Calculated properties

Task: estimate the vdW-DF-C09 result for CaYLuO4 [Cmc21] (remark: doubtful: it includes the strain energy of another functional's geometry).
Answer: formation energy referenced to the Cmcm phases of CaLu$_2$O$_4$ and CaY$_2$O$_4$ 1.022 meV per atom